Computed values

crystal & space group & case & functional & remark & highest Γ-point phonon frequency [cm-1] \\
\hline
C$_{7}$H$_{7}$NO$_{3}$Te & P$\bar{1}$ & - & rVV10 & without LO-TO splitting & 3142 \\
Ni$_{2}$PdIn$_{4}$ & R$\bar{3}$m & - & PBEsol & without LO-TO splitting & 194 \\
Zn$_{3}$Al$_{2}$O$_{6}$ & R3m & - & MACE-MPA-0 (machine-learned potential) & without LO-TO splitting & 684 \\
GaAl$_{2}$As$_{3}$ & P3m1 & in the GaAl$_{2}$P$_{3}$ lattice & PBEsol & without LO-TO splitting & 420 \\
CsMnVF$_{6}$ & P312 & - & MACE-MPA-0 (machine-learned potential) & without LO-TO splitting & 484 \\
CoNi$_{3}$Al$_{2}$ & P4mm & - & MACE-MPA-0 (machine-learned potential) & without LO-TO splitting & 286 \\
ScCo$_{2}$ & Fd$\bar{3}$m & in the UCo$_{2}$ lattice & MACE-MPA-0 (machine-learned potential) & without LO-TO splitting & 287 \\
LuPdSn$_{2}$ & P4/nmm & - & PET-OMat-S (machine-learned potential) & without LO-TO splitting & 159 \\
MgHgSeTe & P3m1 & - & PET-MAD-S 1.6 (machine-learned potential) & without LO-TO splitting & 311 \\
Rb2NaNF6 & Fm-3m & - & r²SCAN+D3(BJ) & without LO-TO splitting & 475 \\
Ti3Nb2VGeSi2 & Amm2 & - & PET-MAD-S 1.6 (machine-learned potential) & without LO-TO splitting & 442 \\
Ga$_{4}$AlInN$_{6}$ & Cmmm & uniaxial strain ε = +0.8% along [001] & GFN1-xTB (tight binding) & without LO-TO splitting & 447 \\